formula	symmetry	case	functional	result
In2NbTa2S6	C2	neutral Ta on the In site (TaIn), simulation box of 33 atoms	DFT-PBEsol	average outward movement of the atoms coordinating the defect site -0.106 Å; maximum host-atom displacement Δr_max 0.367 Å
SnPd5Mg6	Immm	-	DFT-HSE06	density of electronic states g(E) within roughly 0.4 eV on either side of the Fermi level 0.272 states/eV per atom
CdBiSb	P1	-	DFT-r2SCAN	cell length a 4.353 Å; unit-cell edge length b 6.533 Å; unit-cell edge length c 6.819 Å
Cs2ThI6	P-3m1	(0001) surface, 20.5 Å film	DFT-r2SCAN	electron affinity χ 2.65 eV
Bi7La3	-	(010) film, ca. 13 Å thick	DFT-HSE06	theoretical bandgap energy 0.00 eV
PtLaSi2	Cmcm	-	PET-MAD-S 1.6 (machine-learned potential)	bulk modulus B_0 100 GPa
Sr2AgGe2	C2/m	-	MACE-MPA-0 (machine-learned potential)	cell volume per atom 27.3 A^3/atom
Rh4Ir	I4/m	(110) slab, film thickness 12.7 Å	DFT-PBEsol	density of electronic states g(E) within roughly 0.2 eV on either side of the Fermi level 1.401 states/eV per atom
magnesium dicarbide	C2/m	-	DFT-r2SCAN	average electron effective mass 0.46 m₀
Ba2AuP	R3m	(11-20) surface, 4.6 Å film	DFT-HSE06	theoretical lowest direct band-gap energy E_dir 1.721 eV
NiHf2Si2	P4/mbm	-	MS-B86bl	density of electronic states g(E) within roughly 0.4 eV on either side of the Fermi level 0.379 states/eV per atom
Sr6PtNi	P-31c	Pd substituting for Pt, 1 in 4	DFT-PBEsol	density of electronic states g(E) within roughly 0.4 eV on either side of the Fermi level 0.644 states/eV per atom